First-principles data

At the r2SCAN+SOC level, the (10-10) surface of Pt3Cu2 in P-3m1 (9.4 Å film) (remark: doubtful: it includes the strain energy of another functional's geometry) shows a surface formation energy of 2.13 J m⁻².
At the r²SCAN level, the (10-10) surface of 2H-copper(I) aluminate (12.3 Å slab) shows a surface formation energy of 1.15 J m⁻².